- gaseous MoCl2F2: PBE0-D3(BJ)//ωB97X-D3(BJ) (remark: the singlet is spin-contaminated, so the true gap may be twice this) singlet energy relative to the triplet 36.7 kJ mol⁻¹
- bare anatase TiO2(101), surface Ti atom (bonded to 5 O, and to S of the adsorbate; 0.8 Å below the adsorbate-free surface's top heavy atom) beside intact adsorbed thiophene, coverage 0.86 per nm²: PBEsol ΔSCF on r2SCAN+rVV10 geometries (remark: its lab check passed, but had no case like this; less sure, as electrons probably drifted into a level that the hole pulls down; less sure for a transition metal in a compound) E$_B$(Ti 2p3/2) − E$_B$(substrate Ti 2p3/2) -0.10 eV
- 3C-SiC (F-43m), Au on Si's site, 3C polytype, charge +2, spin 1/2, about C3v symmetry, nucleus: Au with 4 C at 2.09 to 2.10 Å, part of the defect, 2.1 Å from the atom with the most spin: PBEsol on HSE06 geometries (remark: transition-metal guests' couplings missed their lab check; the orbital term is left out, and may be large) ¹⁹⁷Au isotropic hyperfine coupling constant -30.7 MHz, ¹⁹⁷Au hyperfine anisotropy parameter (A$_∥$ − a$_{iso}$)/2 20.2 MHz
- gaseous SeMePh, name: methyl(phenyl)selenium: binary-encounter-Bethe (BEB) theory on G0W0 levels//ωB97X-D3(BJ) (remark: not checked against measurements) electron-impact ionization rate constant (Maxwellian EEDF, T$_e$ = 2 eV) 1.1e-15 m³/s, electron-impact ionization rate constant (Maxwellian EEDF, T$_e$ = 3 eV) 6.9e-15 m³/s, electron-impact ionization rate constant (Maxwellian EEDF, T$_e$ = 5 eV) 3.7e-14 m³/s, electron-impact ionization rate constant (Maxwellian EEDF, T$_e$ = 10 eV) 1.7e-13 m³/s
- wurtzite AlN with 25% Be and 25% Ge on the cation sublattice, stress-free, one Al$_{24}$Be$_{12}$Ge$_{12}$N$_{48}$ SQS, homogeneous ferroelectric reversal along the path through the layered-hexagonal nonpolar reference: HSE06 on r2SCAN+rVV10 geometries calculated band-gap energy (at the transition state) 2.32 eV
- O vacancy near the interfaces of HfO$_2$ over SiO$_2$ on Si(110), 1.2 Å past interface 1, in the a-SiO$_2$ film covering the top (110) face of Si, site's bonded neighbours: 2 Si: HSE (remark: one site in one model) total spin moment in charge state +2 0.00 μB, nearest Si–Si spacing across the vacancy for q = +2 4.57 Å
- individual ruthenium atom adsorbed on the (110) surface of copper under an equibiaxial compressive strain of 1.5%: RPBE (remark: not checked against measurements) exchange diffusion barrier with a surface atom 0.247 eV
- MgZn$_7$Se$_8$ (F$\bar{4}$3m), Zr$_{\mathrm{Zn}}$ center, ordered alloy, Wyckoff position 4b, coordinated by 4 Se at an average distance of 2.47 Å: DD-RSH-CAM (remark: a further charge may be stable) highest stable charge state 2 e, lowest thermodynamically stable charge state 0.00 e
- wurtzite gallium mononitride (P6$_3$mc), Li$_{\mathrm{Ga}}$–Mn$_{\mathrm{Ga}}$ center, charge +1, spin 1/2, about Cs symmetry, nucleus: Mn with 4 N at 1.72 to 1.83 Å, part of the defect and with the most spin: PBEsol on HSE06 geometries (remark: not checked against measurements; the ground state is unsure; may not be the lowest state of this charge; may be spin-contaminated) e²Qq/h (⁵⁵Mn) 13.1 MHz
- InGaZnO4 (P2/m), W on In's site next to a vacancy of Ga, Ga and Zn ordered in rows, charge -1, spin 1/2, on the In site with 6 O at a mean 2.19 Å, about C1 symmetry, nucleus: Ga with 5 O at 1.85 to 2.15 Å, 3.67 Å from the atom with the most spin: PBEsol on HSE06 geometries (remark: sensitive to the k-mesh) ⁶⁹Ga nuclear quadrupole coupling eQV_zz/h 16.0 MHz, atomic spin population (Voronoi partitioning) 0.002 electrons
- single tin adatom at the B-type step edge, with its triangular microfacet, on platinum (111): transition-state theory on r2SCAN+rVV10 with PBEsol's prefactor (remark: this method missed its lab check on barriers; the slab's magnetism may be an artefact) jump rate per path over the step edge to the lower terrace at 25 °C 22000 s⁻¹, jump rate per path over the step edge to the lower terrace at 100 °C 820000 s⁻¹, jump rate per path over the step edge to the lower terrace at 250 °C 5.1e+07 s⁻¹, jump rate per path over the step edge to the lower terrace at 400 °C 5e+08 s⁻¹
- bare (111)-oriented Al, band of the Mo-F stretch of F bonded to Al and Mo (mixed with the Al-F stretch of F bonded to Al and Mo; the highest in wavenumber of 3 such; one mode per cell) at the reacting site after the step MoF6 → MoF5* + F*, 1.1 nm² supercell: rev-vdW-DF2 (remark: such values missed their lab check in r2SCAN+rVV10; the product may have lower forms) harmonic vibrational frequency 370 cm-1
- GaF3(01-12) with one added GaF3 unit, ligand transfer F* + SiCl4 → Cl* + SiFCl3, which hands Cl to the added Ga atom (originally bonded to 6 F), 2.01 nm² cell: RPBE//r2SCAN+rVV10 (remark: r2SCAN+rVV10 missed its lab check on barriers; the barrier may be largely the molecule's release from another site) activation barrier relative to the adsorbed state 0.85 eV, saddle-point energy relative to the separated reactants 1.31 eV, activation energy of the reverse reaction, measured from the adsorbed products 0.38 eV
- a shorted capacitor of wurtzite Al0.75Y0.25N (0001) between C-ended TaC(111) electrodes, 8 cation planes thick, ordered alloy with zigzag chains of the rarer cation, rock-salt TaC strained to fit the film, abrupt single-domain model, at the interface that the polarization points toward: r2SCAN+rVV10 (remark: not checked against measurements; the electrode is strained by up to 6.2%) distance between the film's outermost cation plane and the first electrode plane 2.11 Å, Δz$_{buckling}$ (first electrode layer) 0.21 Å, Bader charge per unit area of the electrode half nearer the interface -6.04 e/nm², average net Bader charge of the outermost N in the film -2.26 e, maximum height of the film's N atoms above its outermost cation plane -0.42 Å
- dried amorphous SiO2, with strained, exposed Si and 1.4 free OH per nm², reaction O-H* + AlMe3 → O-AlMe2* + CH4 (first ligand exchange), surface cell area 1.45 nm²: transition-state theory on HSE06-D3(BJ)//r2SCAN+rVV10 (remark: r2SCAN+rVV10 missed its lab check on barriers; one patch of a glass that a learned potential made) log k (base 10, s⁻¹) referenced to the adsorbed state, T = 100 °C 7.7, log k (base 10, s⁻¹) referenced to the adsorbed state, T = 200 °C 8.6, log k (base 10, s⁻¹) referenced to the adsorbed state, T = 300 °C 9.2, log k (base 10, s⁻¹) referenced to the adsorbed state, T = 400 °C 9.6
- reaction Ru(CH2CHCHCH2)(PhEt)(g) + 32/3 O3(g) → Ru(s) + 12 CO2(g) + 8 H2O(g), PhEt: ethylbenzene: rev-vdW-DF2 (remark: this method missed its lab check, putting depositions too far uphill) reaction energy from total electronic energies -80.89 eV, Δ$_r$G at 200 °C, p$_i$ = 1 bar for every gas -85.99 eV, Δ$_r$G at 300 °C, p$_i$ = 1 bar for every gas -87.14 eV, Δ$_r$G at 400 °C, p$_i$ = 1 bar for every gas -88.28 eV